Simulation summary

Calculations on H_O (one H on an O site) in amorphous In-Ga-Zn oxide with In:Ga:Zn = 3:1:1 (average over sites) with HSE06 (relaxed in HSE06) + transition-state theory with r2SCAN prefactors (remark: a learned potential made the glass; not checked against measurements; in r2SCAN it would probably ionise first at some sites) yield a log10(rate/s⁻¹) at T = 100 °C, metal-bound H hopping to another metal by the lowest-barrier path, charge +1 of -5.4, a log10(rate/s⁻¹) at T = 250 °C, metal-bound H hopping to another metal by the lowest-barrier path, charge +1 of -0.1 and a log10(rate/s⁻¹) at T = 400 °C, metal-bound H hopping to another metal by the lowest-barrier path, charge +1 of 2.9.